First-principles data

crystal; space group; case; theory; remark; result
BeTa₆Ge₂; #189; -; PBEsol; -; volume 15.9 Å³ per atom
tetragonal SnF₄(001) with a β-Mo₂N(001) overlayer; -; -; r²SCAN+rVV10; -; "shortest distance across 2.13 Å; interface dipole -3.10 eV"
SiO₂(101) (I-42d) with a wolframite-type NiWO₄(010) overlayer; -; -; r²SCAN+rVV10 with HSE06 band edges; -; "valence offset (film less substrate) 1.21 eV; conduction offset (film less substrate) -2.73 eV"
cubic ZnS(110) with an anti-ThCr2Si2-type La₂BiO₂(101) overlayer; -; -; r²SCAN+rVV10; -; "shortest distance across 1.97 Å; interface dipole -2.61 eV"
cubic La₂O₃(110) with an orthorhombic Sb₂S₃(100) overlayer; -; -; r²SCAN+rVV10 with HSE06 band edges; -; "valence offset (film less substrate) 1.04 eV; conduction offset (film less substrate) -2.08 eV"
Im-3m Mo(111) on Fm-3m CdF2(111); -; -; r²SCAN+rVV10; -; "shortest distance across 2.04 Å; interface dipole -1.33 eV"
Fddd TiSi2(111) on P41212 TeO2(101); -; -; r²SCAN+rVV10; this method failed a lab check: work of separation; work of separation 1.34 J/m²
cubic Cu₃NbSe₄(110) with a cubic NaF(100) overlayer; -; -; r²SCAN+rVV10 with HSE06 band edges; -; "valence offset (film less substrate) -4.49 eV; conduction offset (film less substrate) 2.20 eV"
interface between Pt(111) and TeO₂(101); -; -; r²SCAN+rVV10; -; spacing 2.11 Å
orthorhombic Bi₂S₃(100) with a rhombohedral Bi₂Se₃(0001) overlayer; -; -; r²SCAN+rVV10; -; "work of separation 0.250 J/m²; shortest distance across 3.23 Å; interface dipole -0.00818 eV"
C2/m CuAl(001) on F-43m ZnTe(100), fit 2; -; -; r²SCAN+rVV10; this method failed a lab check: work of separation; work of separation 1.17 J/m²
Fm-3m NaI(100) on Fm-3m LuN(100); -; -; r²SCAN+rVV10 with HSE06 band edges; -; "valence offset (film less substrate) -2.28 eV; conduction offset (film less substrate) 1.12 eV"
Fm-3m K2Te(110) on P42/ncm AuBr(001), fit 2; -; -; r²SCAN+rVV10 with HSE06 band edges; -; "valence offset (film less substrate) 0.686 eV; conduction offset (film less substrate) 0.964 eV"
tetragonal BaTiO₃(100) with a rock-salt LiF(100) overlayer; -; -; r²SCAN+rVV10; -; "work of separation 1.38 J/m²; shortest distance across 2.09 Å; interface dipole -0.726 eV"
rock-salt MgO(100) with an orthorhombic HfSi₂(021) overlayer; -; -; r²SCAN+rVV10; this method failed a lab check: work of separation; work of separation 0.660 J/m²
Pm-3m BaZrO3(110) on C2/m BaBiO3(10-1); -; -; r²SCAN+rVV10; -; "work of separation 2.29 J/m²; shortest distance across 2.06 Å; interface dipole -0.235 eV"
trigonal BeF₂(10-11) with a cubic BaSe(100) overlayer; -; -; r²SCAN+rVV10; -; "work of separation 0.444 J/m²; shortest distance across 2.27 Å; interface dipole -0.431 eV"
R-3c GaF3(01-12) on P3121 AlPO4(10-10), fit 2; -; -; r²SCAN+rVV10 with HSE06 band edges; -; "valence offset (film less substrate) -1.11 eV; conduction offset (film less substrate) -1.19 eV"
lanthanum sulfide bromide; #62; -; r²SCAN+rVV10; -; "energy given off on taking up solid Al 0.00 eV per Al atom; mass that the first step takes up as Al 0.0 %"
β-W(100) on a cubic MgS(100) substrate; -; -; r²SCAN+rVV10 with HSE06 band edges; this method failed a lab check: a barrier's change between two metals on one substrate; "electron barrier 1.34 eV; hole barrier 2.50 eV"
cubic Si(100) with a cubic TiN(100) overlayer; -; -; r²SCAN+rVV10; -; "shortest distance across 1.84 Å; interface dipole -1.95 eV"
cubic SiC₂N₄(100) with a cubic Fe(100) overlayer; -; -; r²SCAN+rVV10; -; "shortest distance across 1.89 Å; interface dipole -2.56 eV"
cubic Y₂O₃(110) with a C-type Lu₂O₃(110) overlayer; -; -; r²SCAN+rVV10; -; "work of separation 3.19 J/m²; shortest distance across 2.17 Å; interface dipole 0.545 eV"
Pt–Ge(110) interface; -; -; r²SCAN; -; interface energy -2.14 J/m²
ZnMgSe (Zn fraction 0.75)/AlP heterostructure on GaAs₀.₆₈₇₅P₀.₃₁₂₅(110); -; -; HSE06 + SOC; this method failed a lab check: barrier for electrons; electron barrier from the first layer into the second -0.206 eV
GaW₂Zr₄B₁₀; #187; (0001) face; r²SCAN; -; surface energy 2.47 J/m²
CoTa₃B₅; #155; (10-11) face, ISPIN = 1; r²SCAN; -; surface energy 3.29 J/m²
cubic In₂O₃(100) with a body-centered tetragonal In(110) overlayer; -; -; r²SCAN+rVV10; -; shortest distance across 2.11 Å
orthorhombic Ca₂SnO₄(010) with a tetragonal ZnF₂(101) overlayer, coincidence cell 2; -; -; r²SCAN+rVV10; -; "work of separation 1.82 J/m²; shortest distance across 1.84 Å; interface dipole 1.98 eV"
Ga₃Y; #194; -; r²SCAN; -; "shear modulus 46 GPa; Young's modulus 116 GPa"
Re(0001) on TiO2-ended BaTiO3(001) (cubic perovskite structure); -; -; r²SCAN+rVV10 with HSE06 band edges; -; electron barrier 0.151 eV
tetragonal CuAlSe₂(110) with a cubic Fe(110) overlayer; -; -; r²SCAN+rVV10; -; "shortest distance across 2.35 Å; interface dipole 0.638 eV"